Within r²SCAN, the Mg–C complex (Mg_C–C_i) in C (Fd-3m) is found to have a transition level above valence band (-1/-2) of 3.96 eV.
Within HSE06, C on O's site in Na3SbO3 (I-43m) is found to have a transition level above valence band (+3/+2) of 0.52 eV, a transition level below conduction band (+3/+2) of 3.56 eV, a transition level above valence band (+2/+1) of 0.88 eV, a transition level below conduction band (+2/+1) of 3.21 eV, a transition level above valence band (+1/0) of 2.13 eV and a transition level below conduction band (+1/0) of 1.95 eV.
Interstitial S in Tl3Cu3Ta2S8 (C2) was studied in r2SCAN+rVV10 with HSE06 band edges (remark: further charges may be stable), where its transition level above valence band (+2/0) equals 0.03 eV, its transition level below conduction band (+2/0) equals 2.59 eV, its transition level above valence band (0/-2) equals 2.19 eV and its transition level below conduction band (0/-2) equals 0.43 eV.
The Al–Y complex (AlHf–YHf) in o-HfO2 (Pca21) was studied in HSE06 (remark: the host may rearrange around Al_Hf–Y_Hf(+2); the host may rearrange around Al_Hf–Y_Hf(+1)), where its transition level above valence band (+2/+1) equals 0.48 eV and its transition level below conduction band (+2/+1) equals 5.61 eV.